Computed values

When In₂AlGaN₄ [P3m1] is calculated with GGA-PBEsol, the lattice parameter along the a axis is 3.330 Å, the unit-cell parameter c is 10.95 Å, the ρ is 6.037 g/cm3, the mean nearest-neighbor separation is 1.973 Å, the shortest Al–neighbor distance in the first coordination shell is 1.867 Å and the distance from Al to its farthest first-shell neighbor is 1.997 Å.